Computed values

- Co2 Ga2 Y1 in #139: PBEsol+DMFT calculated band gap 0.0 eV
- Cu3LaAs2 in P-3m1: r2SCAN reflectance at 589 nm 48.98 %, refractive index at 589 nm 3.832, extinction coefficient at 589 nm 2.588, refractive index at 193 nm 1.823, extinction coefficient at 193 nm 1.986
- As2 Ba1 Cr2 O8 in #1: PBE+U volume 17 Å³/atom
- Se4 V2 Zr1 in #8: LDA density of states within about 0.2 eV of the Fermi level 0.609 states/eV per atom, largest spin moment on one atom 2.182 μB
- CoNi2Se4 in C2/m, +1% biaxial strain in the (010) plane: r2SCAN lattice constant a 12.00 Å, lattice constant b 3.540 Å, lattice constant c 6.180 Å, density 7.098 g/cm³, mean distance to the nearest neighbour 2.390 Å, shortest distance from Co to its first shell of neighbours 2.425 Å
- Al3 Cu4 Ni2 Pt1 in #156: r2SCAN lattice constant a 4.024 Å, lattice constant c 9.874 Å, density 7.768 g/cm³, mean distance to the nearest neighbour 2.398 Å, shortest distance from Pt to its first shell of neighbours 2.542 Å, longest distance from Pt to its first shell of neighbours 2.911 Å
- Cs3 F6 Rh1 in #12: HSE06 volume 22 Å³/atom
- NaZnAsO4 (sodium zinc arsenate) in #82: PBEsol bulk modulus 33 GPa